DFT (LDA) predicts that h-BN-like Al0.67Sc0.33N with 16.7% Y substitution on the cation sublattice, layers constrained to be planar (Al24Sc16Y8N48 SQS supercell, one configuration, coherent with wurtzite (0001) at -1% biaxial strain) (remark: not checked against measurements) has an energy relative to the wurtzite film of 167.7 meV per formula unit.
DFT (LDA) gives layered hexagonal phase of GaN containing magnesium at 16.7% and zirconium at 16.7% of the cation sites, constrained to stay flat (Ga32Mg8Zr8N48 SQS supercell, one configuration, coherent with wurtzite (0001) at -2% biaxial strain) (remark: not checked against measurements) an energy relative to the wurtzite film of 443.2 meV per formula unit.
DFT-r2SCAN gives layered hexagonal phase of AlN containing magnesium at 16.7% and titanium at 16.7% of the cation sites, constrained to stay flat (Al32Mg8Ti8N48 SQS supercell, one configuration, coherent with wurtzite (0001) at +3% biaxial strain) (remark: not checked against measurements) an energy relative to the wurtzite film of 78.3 meV per formula unit.
DFT-r2SCAN predicts that h-BN-like GaN with 8.33% In substitution on the cation sublattice, layers constrained to be planar (Ga44In4N48 SQS supercell, one configuration, coherent with wurtzite (0001) at -2% biaxial strain) (remark: not checked against measurements) has an energy relative to the wurtzite film of 642.6 meV per formula unit.
HSE06 on r2SCAN+rVV10 geometries gives layered hexagonal phase of AlN containing calcium at 8.33% and zirconium at 8.33% of the cation sites, constrained to stay flat (Al40Ca4Zr4N48 SQS supercell, one configuration, coherent with wurtzite (0001) at +2% biaxial strain) (remark: not checked against measurements) an energy relative to the wurtzite film of 234.1 meV per formula unit.
HSE06 on r2SCAN+rVV10 geometries gives layered hexagonal phase of GaN containing calcium at 16.7% and zirconium at 16.7% of the cation sites, constrained to stay flat (Ga32Ca8Zr8N48 SQS supercell, one configuration, coherent with wurtzite (0001) at +2% biaxial strain) (remark: not checked against measurements) an energy relative to the wurtzite film of 255.4 meV per formula unit.
DFT (LDA) gives layered hexagonal phase of GaN containing zinc at 16.7% and silicon at 16.7% of the cation sites, constrained to stay flat (Ga32Zn8Si8N48 SQS supercell, one configuration, coherent with wurtzite (0001) at +2% biaxial strain) (remark: not checked against measurements) an energy relative to the wurtzite film of 466.7 meV per formula unit.
DFT (LDA) predicts that AlN in the flat-layer P6_3/mmc-type hexagonal structure (planarity imposed), cation sites 6.25% occupied by Zr and 2.08% vacant for charge neutrality (Al44Zr3N48 SQS supercell, one configuration, coherent with wurtzite (0001) at -3% biaxial strain) (remark: not checked against measurements) has an energy relative to the wurtzite film of 524.6 meV per formula unit.
DFT-r2SCAN predicts that layered hexagonal phase of GaN containing magnesium at 16.7% and hafnium at 16.7% of the cation sites, constrained to stay flat (Ga32Mg8Hf8N48 SQS supercell, one configuration, coherent with wurtzite (0001) at +2% biaxial strain) (remark: not checked against measurements) has an energy relative to the wurtzite film of 251.7 meV per formula unit.
DFT (LDA) predicts that layered hexagonal phase of AlN containing magnesium at 8.33% and hafnium at 8.33% of the cation sites, constrained to stay flat (Al40Mg4Hf4N48 SQS supercell, one configuration, coherent with wurtzite (0001) at +2% biaxial strain) (remark: not checked against measurements) has an energy relative to the wurtzite film of 159.9 meV per formula unit.
r2SCAN+rVV10 predicts that layered hexagonal phase of AlN containing calcium at 16.7% and hafnium at 16.7% of the cation sites, constrained to stay flat (Al32Ca8Hf8N48 SQS supercell, one configuration, coherent with wurtzite (0001) at -1% biaxial strain) (remark: not checked against measurements) has an energy relative to the wurtzite film of 372.7 meV per formula unit.
r2SCAN+rVV10 predicts that layered hexagonal phase of AlN containing calcium at 8.33% and hafnium at 8.33% of the cation sites, constrained to stay flat (Al40Ca4Hf4N48 SQS supercell, one configuration, coherent with wurtzite (0001) at +3% biaxial strain) (remark: not checked against measurements) has an energy relative to the wurtzite film of 179.2 meV per formula unit.
DFT (LDA) gives layered hexagonal phase of AlN containing magnesium at 16.7% and zirconium at 16.7% of the cation sites, constrained to stay flat (Al32Mg8Zr8N48 SQS supercell, one configuration, coherent with wurtzite (0001) at +2% biaxial strain) (remark: not checked against measurements) an energy relative to the wurtzite film of 103.4 meV per formula unit.